First-principles data

H interstitial near the Ge(111) interface with GeO₂, 2.9 Å into Ge from interface 1, 1 Ge bonds at q = +1, 1 Ge bonds at q = -1 by DFT (r2SCAN) (remark: one site in one model; the same calculation in HSE06 missed its lab check) => 0/-1 CTL with respect to the VBM of Ge 0.14 eV